crystal & space group & case & theory & remark & result \\
\hline
NbRu$_{3}$Ge$_{2}$ & P4/mmm & - & optB88-vdW & - & density of states within about 0.2 eV of the Fermi level 0.572 states/eV per atom \\
RhGa$_{4}$ & P$\bar{4}$2$_{1}$c & (001) slab, 13.0 Å film & HSE06 hybrid DFT & - & density of states within about 0.2 eV of the Fermi level 0.224 states/eV per atom \\
MnAl$_{6}$Si$_{2}$ & P$\bar{6}$2m & (10$\bar{1}$0) slab, 5.9 Å film & r2SCAN meta-GGA & - & density of states within about 0.2 eV of the Fermi level 0.334 states/eV per atom; largest spin moment on one atom 1.751 μB \\
NbWMo$_{4}$ & Cmm2 & (100) slab, 9.5 Å film & HSE06 hybrid DFT & - & density of states within about 0.2 eV of the Fermi level 0.625 states/eV per atom \\
Sc$_{5}$Ru$_{4}$In & P4/mmm & - & vdW-DF2 & - & density of states within about 0.2 eV of the Fermi level 0.580 states/eV per atom \\
CN & - & (010) film, about 11 Å thick, with Si for the outermost C & PBEsol+SOC & - & density of states within about 0.2 eV of the Fermi level 0.218 states/eV per atom \\
V$_{9}$W & P2$_{1}$/m & (100) slab, 14.0 Å film & HSE06 hybrid DFT & - & density of states within about 0.2 eV of the Fermi level 0.921 states/eV per atom \\
LaRhPdP$_{2}$ & - & (100) thin film, about 8 Å thick (on the ordered crystal's own axes), with Y for the outermost La & r2SCAN meta-GGA & - & density of states within about 0.2 eV of the Fermi level 0.554 states/eV per atom \\
Zr$_{5}$C$_{2}$N$_{3}$ & I4/mmm & (110) slab, 9.2 Å film & r2SCAN+rVV10 & - & density of states within about 0.2 eV of the Fermi level 0.203 states/eV per atom \\
Mg$_{2}$ZrRh & I4/mmm & (100) slab, 4.3 Å film & HSE06 hybrid DFT & - & density of states within about 0.2 eV of the Fermi level 0.613 states/eV per atom \\
MgNb$_{2}$Ir$_{3}$ & P4/mmm & (110) slab, 6.2 Å film & r2SCAN+SOC & - & density of states within about 0.2 eV of the Fermi level 0.657 states/eV per atom \\
Ni3Sn-type UPt$_{3}$ & - & (0001) slab, 7.4 Å film & HSE06 hybrid DFT & - & density of states within about 0.2 eV of the Fermi level 0.100 states/eV per atom; spin polarisation near the Fermi level 4.89 %; largest spin moment on one atom 1.916 μB \\
PtPdZn$_{4}$ & C2/m & (100) slab, 12.2 Å film & N12 & - & density of states within about 0.2 eV of the Fermi level 0.274 states/eV per atom \\
MoReS3Se & Cm & sheet, 3 layers & optB88-vdW & - & density of states within about 0.2 eV of the Fermi level 0.507 states/eV per atom \\
NiAuSnSb & - & (11$\bar{2}$0) thin film, about 10 Å thick (on the ordered crystal's own axes), with Ge for the outermost Sn & SG4 & - & density of states within about 0.2 eV of the Fermi level 0.535 states/eV per atom \\
V$_{5}$Ir & Cmmm & (010) slab, 18.7 Å film & MS1 & - & density of states within about 0.2 eV of the Fermi level 0.902 states/eV per atom \\
Sc$_{6}$Ir$_{5}$Pt & Cmmm & (010) slab, 19.9 Å film & DFT (PBEsol) & - & density of states within about 0.2 eV of the Fermi level 0.555 states/eV per atom \\
Ti$_{2}$Ge & I4/mcm & (101) slab, 11.7 Å film & r2SCAN meta-GGA & - & density of states within about 0.2 eV of the Fermi level 0.657 states/eV per atom \\
Mg$_{5}$Cu & P$\bar{6}$2m & (10$\bar{1}$0) slab, 9.2 Å film & rVV10 & - & density of states within about 0.2 eV of the Fermi level 0.475 states/eV per atom \\
Hf$_{3}$RhPd$_{2}$Al$_{3}$ & P$\bar{6}$2m & (10$\bar{1}$0) slab, 18.6 Å film & mBEEF & - & density of states within about 0.2 eV of the Fermi level 0.628 states/eV per atom \\
PtNi$_{2}$ & - & (001) thin film, about 11 Å thick, with Co for the outermost Ni & HSE06 hybrid DFT & doubtful: the cells may be in different spin or electronic states, so their differences needn't come from the stated change & density of states within about 0.2 eV of the Fermi level 0.387 states/eV per atom; spin polarisation near the Fermi level -43.90 %; largest spin moment on one atom 2.170 μB \\
PtNi$_{3}$Cu$_{2}$Al$_{4}$ & P3m1 & (11$\bar{2}$0) slab, 8.0 Å film & DFT-LDA & - & density of states within about 0.2 eV of the Fermi level 0.514 states/eV per atom \\
CdNiF4 & - & (010) film, about 10 Å thick ({110} on the underlying tetragonal axes), with H for the outermost F & DFT (PBEsol) & - & density of states within about 0.2 eV of the Fermi level 0.258 states/eV per atom; spin polarisation near the Fermi level -55.33 %; largest spin moment on one atom 1.643 μB \\
ZrTa$_{2}$N & P4/nmm & (100) slab, 4.9 Å film & r2SCAN meta-GGA & - & density of states within about 0.2 eV of the Fermi level 0.666 states/eV per atom \\
HfNb$_{2}$Mo$_{8}$ & C2/m & (110) slab, 9.3 Å film & r2SCAN meta-GGA & - & density of states within about 0.2 eV of the Fermi level 0.903 states/eV per atom \\
Mn$_{2}$FeAs & F$\bar{4}$3m & (110) slab, 8.0 Å film & DFT (PBEsol) & doubtful & density of states within about 0.2 eV of the Fermi level 0.829 states/eV per atom; spin polarisation near the Fermi level 46.52 %; largest spin moment on one atom 3.050 μB \\
Hf$_{2}$C & Fd$\bar{3}$m & (110) slab, 8.1 Å film & r2SCAN meta-GGA & - & density of states within about 0.2 eV of the Fermi level 0.880 states/eV per atom \\
Sc5GeS5 & C2/m & (010) surface, 7.8 Å film & v2-sregTM & - & density of states within about 0.2 eV of the Fermi level 0.322 states/eV per atom \\
TiTaC & P3m1 & (11$\bar{2}$0) slab, 6.1 Å film & DFT (PBEsol) & - & density of states within about 0.2 eV of the Fermi level 0.805 states/eV per atom \\
MgCu$_{2}$ & P6$_{3}$/mmc & (10$\bar{1}$0) slab, 4.3 Å film & HISS & doubtful & density of states within about 0.2 eV of the Fermi level 0.288 states/eV per atom \\
Zr$_{3}$Au$_{2}$Zn$_{4}$ & C2/m & (001) slab, 21.0 Å film & HISS & - & density of states within about 0.2 eV of the Fermi level 0.570 states/eV per atom \\
PtFeO$_{2}$ & R$\bar{3}$m & - & r2SCAN+rVV10 & - & density of states within about 0.2 eV of the Fermi level 0.460 states/eV per atom; mean Fermi velocity 3.256 10⁵ m/s; spin polarisation near the Fermi level 2.85 %; largest spin moment on one atom 3.933 μB \\